{"formula": "orthorhombic barium terbium telluride BaTb₂Te₄", "sg": "Pnma, no. 62", "xc": "r2SCAN+rVV10", "splitting of the top two valence bands [eV]": 0.11}
{"formula": "C10H13ClN6O3", "sg": "P-1", "xc": "r2SCAN+rVV10", "splitting of the top two valence bands [eV]": 0.04}
{"formula": "monoclinic PbCPH₆Cl₃", "sg": "Pm, no. 6", "xc": "r2SCAN+rVV10", "splitting of the top two valence bands [eV]": 1.47}
{"formula": "orthorhombic lithium thorium phosphide Li₅ThP₃", "sg": "Cmcm, no. 63", "xc": "r²SCAN", "splitting of the top two valence bands [eV]": 0.18}